First-principles data

DFT-LDA gives AgGaBr$_4$ [Cmcm] (remark: doubtful) a hole effective mass (harmonic mean over directions) of 1.772 m_0. GGA-PBE gives ScCoTe [F-43m] a volume of 18.5 Å³ per atom. EAM (force field) gives TiMoCo [Ima2] a volume of 14.8 Å³ per atom. GGA-PBE predicts that the neutral cobalt self-interstitial in CoNi$_3$Si$_8$ [Pm$\bar{3}$m] (24-atom cell) has a DOS within ~0.4 eV of E$_F$ of 0.226 states/eV per atom. GGA-PBE gives the (110) surface plane of NiCuO$_4$ [Imma] (7.9 Å film) a calculated energy band gap of 0.00 eV. DFT-LDA predicts that the Ta_Hf defect in HfNbO₄ (hafnium niobium oxide) [P-4m2] (1 in every 4 substituted) (remark: doubtful) has a DOS within ~0.4 eV of E$_F$ of 0.626 states/eV per atom. HSE03 predicts that the neutral silicon vacancy in zinc silicate-II (28-atom cell) (remark: doubtful) has a calculated maximum gap around the Fermi energy of 2.387 eV. In experiments on undoped Zn2SiO4 (willemite, R-3), the band gap is 5.4 eV. HSE predicts that the (001) surface plane of scheelite thorium germanate (14.3 Å film) has a calculated energy band gap of 5.63 eV. r²SCAN gives the neutral tin vacancy (site 1 of 2) in MgZnSn$_2$O$_6$ [R3] (40-atom cell, from the pure elements) a ΔE$_f$ of 10.66 eV. RPBE gives BFN [Pmm2] (remark: not the ground state) a DOS within ~0.4 eV of E$_F$ of 0.193 states/eV per atom, a spin polarization P close to the Fermi level of -47.59 % and a maximum local spin moment of 3.490 Bohr magnetons. PBE+D3(BJ) predicts that a sheet of SnPt4Se10 [C2/m] (2 layers) has a cleavage energy E$_{cl}$ of 0.58 J/m². GGA-PBE predicts that the (110) surface plane of zinc blende indium(III) antimonide (9.4 Å film) has an ionisation energy of 4.57 eV. Experiment gives it an ionisation energy of 4.84 eV (single crystal, (110) face, 1x1 surface).